Computed values

With r²SCAN+rVV10, we obtain for orthorhombic ordered CuTe0.25Se0.75 [Pmn2_1, orthorhombic] (remark: with most of the surface rearranged) an elongation of the equilibrium morphology of 1.02, a Wulff shape flatness of 1.148, a fraction of the Wulff shape covered by the predominant {hkl} family of 22 %, a Wulff-averaged surface energy of 0.48 J/m^2, a formation energy of a 5 nm nanoparticle of -0.045 eV atom⁻¹ and a Wulff crystal sphericity of 0.96.
With r²SCAN+rVV10, we obtain for trigonal Fe7Co2 [P-3m1, trigonal] an elongation of the equilibrium morphology of 1.02, a Wulff shape flatness of 1, a Wulff-averaged surface energy of 3.03 J/m^2, a formation energy of a 5 nm nanoparticle of 0.156 eV atom⁻¹ and a Wulff crystal sphericity of 0.97.
With DFT (r2SCAN), we obtain for rhombohedral Ti2NbMo2 [R-3m, rhombohedral] an elongation of the equilibrium morphology of 1.01, a Wulff shape flatness of 1, a Wulff-averaged surface energy of 2.466 J/m^2, a formation energy of a 5 nm nanoparticle of 0.207 eV atom⁻¹ and a Wulff crystal sphericity of 0.97.
Calculations on triclinic Rb4CuSi2O7 [P-1, triclinic] with DFT (r2SCAN) yield an elongation of the equilibrium morphology of 2.26, a Wulff shape flatness of 1.29, a fraction of the Wulff shape covered by the predominant {hkl} family of 36 %, a Wulff-averaged surface energy of 0.42 J/m^2, a formation energy of a 5 nm nanoparticle of -2.177 eV atom⁻¹ and a Wulff crystal sphericity of 0.80.
Calculations on Li2CdSnSe4 [I-42m] with r²SCAN+rVV10 (remark: with most of the surface rearranged) yield an elongation of the equilibrium morphology of 1, a Wulff shape flatness of 1.19, a fraction of the Wulff shape covered by the predominant {hkl} family of 30 %, a Wulff-averaged surface energy of 0.59 J/m^2, a formation energy of a 5 nm nanoparticle of -0.794 eV atom⁻¹ and a Wulff crystal sphericity of 0.95.
With r²SCAN+rVV10, we obtain for tetragonal MgBeSi2As4 [I-4, tetragonal] an elongation of the equilibrium morphology of 1.12, a Wulff shape flatness of 1, a Wulff-averaged surface energy of 0.94 J/m^2, a formation energy of a 5 nm nanoparticle of -0.148 eV atom⁻¹ and a Wulff crystal sphericity of 0.93.
Calculations on TiTa3B4 [Pmm2] with DFT (r2SCAN) yield an elongation of the equilibrium morphology of 1.07, a Wulff shape flatness of 1.04, a fraction of the Wulff shape covered by the predominant {hkl} family of 37 %, a Wulff-averaged surface energy of 3.505 J/m^2, a formation energy of a 5 nm nanoparticle of -0.602 eV atom⁻¹ and a Wulff crystal sphericity of 0.95.
With DFT (r2SCAN), we obtain for Ti4TaC4 [I4/m] an elongation of the equilibrium morphology of 1, a Wulff shape flatness of 1.14, a fraction of the Wulff shape covered by the predominant {hkl} family of 63 %, a Wulff-averaged surface energy of 2.038 J/m^2, a formation energy of a 5 nm nanoparticle of -0.681 eV atom⁻¹ and a Wulff crystal sphericity of 0.82.
Calculations on Bi2O2(SO4) [C2/c] with DFT (r2SCAN) yield an elongation of the equilibrium morphology of 1.223, a Wulff shape flatness of 1.03, a fraction of the Wulff shape covered by the predominant {hkl} family of 29 %, a Wulff-averaged surface energy of 0.44 J/m^2, a formation energy of a 5 nm nanoparticle of -1.433 eV atom⁻¹ and a Wulff crystal sphericity of 0.93.
With r²SCAN+rVV10, we obtain for Tb5SiTe4 [I4/m] an elongation of the equilibrium morphology of 1, a Wulff shape flatness of 1.03, a fraction of the Wulff shape covered by the predominant {hkl} family of 43 %, a Wulff-averaged surface energy of 0.71 J/m^2, a formation energy of a 5 nm nanoparticle of -1.349 eV atom⁻¹ and a Wulff crystal sphericity of 0.85.
With DFT (r2SCAN), we obtain for tetragonal Ti4AlSi7 [I-4m2, tetragonal] an elongation of the equilibrium morphology of 1, a Wulff shape flatness of 1.034, a fraction of the Wulff shape covered by the predominant {hkl} family of 32 %, a Wulff-averaged surface energy of 1.80 J/m^2, a formation energy of a 5 nm nanoparticle of -0.356 eV atom⁻¹ and a Wulff crystal sphericity of 0.96.
Calculations on Sc4Sb2O [I4/mmm] with r²SCAN+rVV10 yield an elongation of the equilibrium morphology of 1, a Wulff shape flatness of 1.14, a fraction of the Wulff shape covered by the predominant {hkl} family of 34 %, a Wulff-averaged surface energy of 1.09 J/m^2, a formation energy of a 5 nm nanoparticle of -1.428 eV atom⁻¹ and a Wulff crystal sphericity of 0.92.
With r²SCAN+rVV10, we obtain for ZnBiSb [C2/m] an elongation of the equilibrium morphology of 1.13, a Wulff shape flatness of 1.347, a fraction of the Wulff shape covered by the predominant {hkl} family of 37 %, a Wulff-averaged surface energy of 0.29 J/m^2, a formation energy of a 5 nm nanoparticle of 0.247 eV atom⁻¹ and a Wulff crystal sphericity of 0.89.
With DFT (r2SCAN), we obtain for orthorhombic ordered Hf1.5Ti0.5N [Amm2, orthorhombic] an elongation of the equilibrium morphology of 1.03, a Wulff shape flatness of 1.02, a fraction of the Wulff shape covered by the predominant {hkl} family of 27 %, a Wulff-averaged surface energy of 2.243 J/m^2, a formation energy of a 5 nm nanoparticle of -1.093 eV atom⁻¹ and a Wulff crystal sphericity of 0.94.
With DFT (r2SCAN), we obtain for Ta3GaC2 [P63/mmc] an elongation of the equilibrium morphology of 1.26, a Wulff shape flatness of 1, a fraction of the Wulff shape covered by the predominant {hkl} family of 46 %, a Wulff-averaged surface energy of 2.36 J/m^2, a formation energy of a 5 nm nanoparticle of -0.382 eV atom⁻¹ and a Wulff crystal sphericity of 0.92.
Calculations on orthorhombic Sc3MgAl [Cmcm, orthorhombic] with r²SCAN+rVV10 yield an elongation of the equilibrium morphology of 1.02, a Wulff shape flatness of 1.01, a Wulff-averaged surface energy of 1.437 J/m^2, a formation energy of a 5 nm nanoparticle of 0.015 eV atom⁻¹ and a Wulff crystal sphericity of 0.95.
Calculations on rhombohedral SrCu2Ga [R-3m, rhombohedral] with r²SCAN+rVV10 yield an elongation of the equilibrium morphology of 1, a Wulff shape flatness of 1.204, a fraction of the Wulff shape covered by the predominant {hkl} family of 32 %, a Wulff-averaged surface energy of 1.12 J/m^2, a formation energy of a 5 nm nanoparticle of -0.084 eV atom⁻¹ and a Wulff crystal sphericity of 0.95.
Calculations on tetragonal LaYBi [P4/nmm, tetragonal] with DFT (r2SCAN) yield an elongation of the equilibrium morphology of 1, a Wulff shape flatness of 1.31, a fraction of the Wulff shape covered by the predominant {hkl} family of 37 %, a Wulff-averaged surface energy of 0.75 J/m^2, a formation energy of a 5 nm nanoparticle of -0.654 eV atom⁻¹ and a Wulff crystal sphericity of 0.92.
Calculations on trigonal Zr10Al6O [P-31m, trigonal] with DFT (r2SCAN) yield an elongation of the equilibrium morphology of 1, a Wulff shape flatness of 1.07, a fraction of the Wulff shape covered by the predominant {hkl} family of 17 %, a Wulff-averaged surface energy of 1.751 J/m^2, a formation energy of a 5 nm nanoparticle of -0.471 eV atom⁻¹ and a Wulff crystal sphericity of 0.98.
Calculations on orthorhombic TaV [Cmmm, orthorhombic] with DFT (r2SCAN) yield an elongation of the equilibrium morphology of 1.03, a Wulff shape flatness of 1.004, a Wulff-averaged surface energy of 2.49 J/m^2, a formation energy of a 5 nm nanoparticle of 0.365 eV atom⁻¹ and a Wulff crystal sphericity of 0.96.
Calculations on cubic Mg2C [Fm-3m, cubic] with DFT (r2SCAN) yield an elongation of the equilibrium morphology of 1, a Wulff shape flatness of 1, a fraction of the Wulff shape covered by the predominant {hkl} family of 100 %, a Wulff-averaged surface energy of 0.97 J/m^2, a formation energy of a 5 nm nanoparticle of 0.275 eV atom⁻¹ and a Wulff crystal sphericity of 0.85.
With DFT (r2SCAN), we obtain for orthorhombic ZrMnP [Pnma, orthorhombic] an elongation of the equilibrium morphology of 1.03, a Wulff shape flatness of 1.02, a fraction of the Wulff shape covered by the predominant {hkl} family of 32 %, a Wulff-averaged surface energy of 1.83 J/m^2, a formation energy of a 5 nm nanoparticle of -0.882 eV atom⁻¹ and a Wulff crystal sphericity of 0.95.
With r²SCAN+rVV10, we obtain for orthorhombic La4AsTe3 [Cmmm, orthorhombic] an elongation of the equilibrium morphology of 1.01, a Wulff shape flatness of 1.011, a fraction of the Wulff shape covered by the predominant {hkl} family of 67 %, a Wulff-averaged surface energy of 0.66 J/m^2, a formation energy of a 5 nm nanoparticle of -1.674 eV atom⁻¹ and a Wulff crystal sphericity of 0.81.
Calculations on orthorhombic Gd3Pd2 [Pbam, orthorhombic] with DFT (r2SCAN) yield an elongation of the equilibrium morphology of 1.01, a Wulff shape flatness of 1.03, a Wulff-averaged surface energy of 1.07 J/m^2, a formation energy of a 5 nm nanoparticle of -0.454 eV atom⁻¹ and a Wulff crystal sphericity of 0.96.